Calculated properties

formula, symmetry, system, theory, remark, result
diamond cubic Si, Fd3̄m, "substitutional Pt adjacent to the O interstitial (Pt_Si–Oᵢ), charge -1, spin 1/2, about Cs symmetry, nucleus: Si with 4 Si at 2.32 to 2.37 Å, 3.86 Å from the atom with the most spin, mean of 2 alike", DD-PBE0 on HSE06 geometries, sensitive to the k-mesh, net spin within the atom's Voronoi cell 0.023 electrons
gaseous Nb(NtBu)F2⁺, -, cation of: (tert-butylimido)difluoroniobium, ωB97M-V//ωB97X-D3(BJ), -, lowest-energy spin multiplicity 1
hydrogen-free a-SiOC containing 9 at.% carbon (Si₄₂C₁₀O₆₄ cell), -, "one triplet O2 molecule, at one cell's lowest site, centred 3.04 Å from the nearest atom of the undisturbed glass, closest contact O to O 3.07 Å", PBE0-D3(BJ) on r2SCAN+rVV10 geometries, not checked against measurements; the glass is a bond-switching model; the search can miss sites where the gas takes an electron or reacts, "insertion energy (from the gas phase, negative when bound) -0.24 eV"
clean W(110), -, "reaction C5H13O2Si* + H2O → C5H14O3Si + H* at a full inhibitor layer of trimethoxy(propyl)silane (bound by Si(nPr)(OMe)3 → SiC5H13O2* + CH2O* + ½ H2; 2.0 per nm²), 1.48 nm² cell", rev-vdW-DF2//r2SCAN+rVV10, r2SCAN+rVV10 missed its lab check on layers' densities and losses; other bonds change too; the reference surface relaxed to a lower form, "reaction energy to the adsorbed products, relative to the separated reactants -0.32 eV; overall reaction energy, separated reactants to separated products 0.16 eV; desorption energy of the gaseous by-product 0.48 eV"